Calculated properties

Crystal, Case, Method, Remark, Result
gas-phase proton-transfer reaction SiHCl3 + PH3 → PH2SiHCl2 + HCl, -, transition-state theory with Eckart tunneling on PW6B95-D3(BJ)//ωB97X-D3(BJ), the same calculation in ωB97M-V missed its lab check on rates, common logarithm of the high-pressure limiting rate coefficient in cm³ molecule⁻¹ s⁻¹ at 100 °C -35.2; common logarithm of the high-pressure limiting rate coefficient in cm³ molecule⁻¹ s⁻¹ at 200 °C -30.5; common logarithm of the high-pressure limiting rate coefficient in cm³ molecule⁻¹ s⁻¹ at 300 °C -27.4; common logarithm of the high-pressure limiting rate coefficient in cm³ molecule⁻¹ s⁻¹ at 400 °C -25.2
exchange reaction SnH3(CH3)(g) + AlH3(g) → SnH4(g) + AlH2(CH3)(g), -, transition-state theory with Eckart tunneling on PW6B95-D3(BJ)//ωB97X-D3(BJ), not checked against measurements, common logarithm of the high-pressure limiting rate coefficient in cm³ molecule⁻¹ s⁻¹ at 100 °C -18.3; common logarithm of the high-pressure limiting rate coefficient in cm³ molecule⁻¹ s⁻¹ at 200 °C -17.2; common logarithm of the high-pressure limiting rate coefficient in cm³ molecule⁻¹ s⁻¹ at 300 °C -16.4; common logarithm of the high-pressure limiting rate coefficient in cm³ molecule⁻¹ s⁻¹ at 400 °C -15.9
gas-phase ligand exchange NiH(tmeda)Cl + BH3 → NiH2(tmeda) + BH2Cl, tmeda: tetramethylethylenediamine, transition-state theory with Eckart tunneling on PW6B95-D3(BJ)//ωB97X-D3(BJ), "not checked against measurements; in ωB97M-V at 300 °C it's limited by the products' separation, so only an upper bound; a ground state's spin is unsure; needs a change of spin, so may be far slower; overstated, as the saddle lies below the reactants; the pair may be trapped as a complex", decadic logarithm of the infinite-pressure rate coefficient in cm³ s⁻¹ molecule⁻¹ for the triplet route at 100 °C -16.4; decadic logarithm of the infinite-pressure rate coefficient in cm³ s⁻¹ molecule⁻¹ for the triplet route at 200 °C -14.9; decadic logarithm of the infinite-pressure rate coefficient in cm³ s⁻¹ molecule⁻¹ for the triplet route at 300 °C -13.9; decadic logarithm of the infinite-pressure rate coefficient in cm³ s⁻¹ molecule⁻¹ for the triplet route at 400 °C -13.3
gas-phase protolysis Pt(CH3)2(cod) + HN(CH3)2 → Pt(N(CH3)2)(CH3)(cod) + CH4, "cod: 1,5-cyclooctadiene", transition-state theory with Eckart tunneling on PBE0-D3(BJ)//ωB97X-D3(BJ), the same calculation in ωB97M-V missed its lab check on rates, common logarithm of the high-pressure limiting rate coefficient in cm³ molecule⁻¹ s⁻¹ at 100 °C -35.5; common logarithm of the high-pressure limiting rate coefficient in cm³ molecule⁻¹ s⁻¹ at 200 °C -31.5; common logarithm of the high-pressure limiting rate coefficient in cm³ molecule⁻¹ s⁻¹ at 300 °C -28.8; common logarithm of the high-pressure limiting rate coefficient in cm³ molecule⁻¹ s⁻¹ at 400 °C -26.8
bimolecular gas-phase insertion step GeH2 + RhCl3 → Rh(GeH2Cl)Cl2, -, transition-state theory with Eckart tunneling on ωB97M-V//ωB97X-D3(BJ), "this method missed its lab check on rates; in ωB97M-V at 300 °C it's limited by collisions, so only an upper bound; a ground state's spin is unsure; needs a change of spin, so may be far slower; overstated, as the saddle lies below the reactants; may be far slower at low pressure", base-10 logarithm of the bimolecular rate constant in cm³ molecule⁻¹ s⁻¹ for the singlet path at 100 °C in the high-pressure limit -9.5; base-10 logarithm of the bimolecular rate constant in cm³ molecule⁻¹ s⁻¹ for the singlet path at 200 °C in the high-pressure limit -9.5; base-10 logarithm of the bimolecular rate constant in cm³ molecule⁻¹ s⁻¹ for the singlet path at 300 °C in the high-pressure limit -9.4; base-10 logarithm of the bimolecular rate constant in cm³ molecule⁻¹ s⁻¹ for the singlet path at 400 °C in the high-pressure limit -9.4
gas-phase oxidative addition of CH3OH to Pt(CH3)2(CO) to form PtH(CH3O)(CH3)2(CO), -, transition-state theory with Eckart tunneling on PW6B95-D3(BJ)//ωB97X-D3(BJ), the same calculation in ωB97M-V missed its lab check on rates; may be far slower at low pressure, common logarithm of the high-pressure limiting rate coefficient in cm³ molecule⁻¹ s⁻¹ at 100 °C -30.7; common logarithm of the high-pressure limiting rate coefficient in cm³ molecule⁻¹ s⁻¹ at 200 °C -27.3; common logarithm of the high-pressure limiting rate coefficient in cm³ molecule⁻¹ s⁻¹ at 300 °C -25.0; common logarithm of the high-pressure limiting rate coefficient in cm³ molecule⁻¹ s⁻¹ at 400 °C -23.4
Ir(acac)(CO)2 + HBr → IrBr(CO)2 + Hacac (gas phase), "Hacac: acetylacetone (enol), acac: acetylacetonate", transition-state theory with Eckart tunneling on PW6B95-D3(BJ)//ωB97X-D3(BJ), the same calculation in ωB97M-V missed its lab check on rates, common logarithm of the high-pressure limiting rate coefficient in cm³ molecule⁻¹ s⁻¹ at 100 °C -22.7; common logarithm of the high-pressure limiting rate coefficient in cm³ molecule⁻¹ s⁻¹ at 200 °C -20.8; common logarithm of the high-pressure limiting rate coefficient in cm³ molecule⁻¹ s⁻¹ at 300 °C -19.5; common logarithm of the high-pressure limiting rate coefficient in cm³ molecule⁻¹ s⁻¹ at 400 °C -18.6
gas-phase proton-transfer reaction SiCl(CH3)2(OH) + H2O → SiCl(CH3)(OH)2 + CH4, -, transition-state theory with Eckart tunneling on r2SCAN-D4//ωB97X-D3(BJ), the same calculation in ωB97M-V missed its lab check on rates, common logarithm of the high-pressure limiting rate coefficient in cm³ molecule⁻¹ s⁻¹ at 100 °C -34.9; common logarithm of the high-pressure limiting rate coefficient in cm³ molecule⁻¹ s⁻¹ at 200 °C -30.7; common logarithm of the high-pressure limiting rate coefficient in cm³ molecule⁻¹ s⁻¹ at 300 °C -27.9; common logarithm of the high-pressure limiting rate coefficient in cm³ molecule⁻¹ s⁻¹ at 400 °C -26.0
gas-phase insertion TaH3Cp2 + SiHCl → TaH2(SiH2Cl)Cp2, -, transition-state theory with Eckart tunneling on ωB97M-V//ωB97X-D3(BJ), "this method missed its lab check on rates; in ωB97M-V at 300 °C it's limited by collisions, so only an upper bound; overstated, as the saddle lies below the reactants; may be far slower at low pressure", common logarithm of the high-pressure limiting rate coefficient in cm³ molecule⁻¹ s⁻¹ at 100 °C -9.5; common logarithm of the high-pressure limiting rate coefficient in cm³ molecule⁻¹ s⁻¹ at 200 °C -9.5; common logarithm of the high-pressure limiting rate coefficient in cm³ molecule⁻¹ s⁻¹ at 300 °C -9.4; common logarithm of the high-pressure limiting rate coefficient in cm³ molecule⁻¹ s⁻¹ at 400 °C -9.5
gas-phase metathesis of PtF6 with SiH3N(CH3)2 to form Pt(N(CH3)2)F5 and SiH3F, -, transition-state theory with Eckart tunneling on PW6B95-D3(BJ)//ωB97X-D3(BJ), "not checked against measurements; in ωB97M-V at 300 °C it's limited by collisions, so only an upper bound; one step's saddle wasn't found in DFT; needs a change of spin, so may be far slower; overstated, as the saddle lies below the reactants; a path in another spin may be far faster; strong spin-orbit coupling is left out", decadic logarithm of the infinite-pressure rate coefficient in cm³ s⁻¹ molecule⁻¹ for the triplet route at 100 °C -9.5; decadic logarithm of the infinite-pressure rate coefficient in cm³ s⁻¹ molecule⁻¹ for the triplet route at 200 °C -9.5; decadic logarithm of the infinite-pressure rate coefficient in cm³ s⁻¹ molecule⁻¹ for the triplet route at 300 °C -9.5; decadic logarithm of the infinite-pressure rate coefficient in cm³ s⁻¹ molecule⁻¹ for the triplet route at 400 °C -9.4
gas-phase silylation MoH2Cp2 + SiHCl3 → MoH(SiCl3)Cp2 + H2, -, transition-state theory with Eckart tunneling on r2SCAN-D4//ωB97X-D3(BJ), "not checked against measurements; part of the path wasn't followed, so the barrier may be higher", common logarithm of the high-pressure limiting rate coefficient in cm³ molecule⁻¹ s⁻¹ at 100 °C -34.9; common logarithm of the high-pressure limiting rate coefficient in cm³ molecule⁻¹ s⁻¹ at 200 °C -30.5; common logarithm of the high-pressure limiting rate coefficient in cm³ molecule⁻¹ s⁻¹ at 300 °C -27.5; common logarithm of the high-pressure limiting rate coefficient in cm³ molecule⁻¹ s⁻¹ at 400 °C -25.4
exchange reaction Co(CH2CHCH2)(CO)3(g) + AlH(CH3)2(g) → CoH(CO)3(g) + Al(CH2CHCH2)(CH3)2(g), -, transition-state theory with Eckart tunneling on PW6B95-D3(BJ)//ωB97X-D3(BJ) (ωB97X-V for some structures), not checked against measurements, common logarithm of the high-pressure limiting rate coefficient in cm³ molecule⁻¹ s⁻¹ at 100 °C -20.2; common logarithm of the high-pressure limiting rate coefficient in cm³ molecule⁻¹ s⁻¹ at 200 °C -19.0; common logarithm of the high-pressure limiting rate coefficient in cm³ molecule⁻¹ s⁻¹ at 300 °C -18.2; common logarithm of the high-pressure limiting rate coefficient in cm³ molecule⁻¹ s⁻¹ at 400 °C -17.6